formula & space group & method & intensity reflection coefficient at 450 nm [%] & intensity reflection coefficient at 550 nm [%] & intensity reflection coefficient at 633 nm [%] & intensity reflection coefficient at 650 nm [%] \\
\hline
V$_4$C$_2$P & Cmcm, no. 63 & r²SCAN & 51 & 53 & 57 & 58 \\
Ca$_2$ScPt$_2$ & C2/c, no. 15 & r²SCAN & 37 & 52 & 59 & 59 \\
HoPtIn & P$\bar{6}$2m, no. 189 & r²SCAN & 50 & 49 & 48 & 47 \\
Ni3RuB2 & C2/m & r²SCAN & 44 & 51 & 59 & 61 \\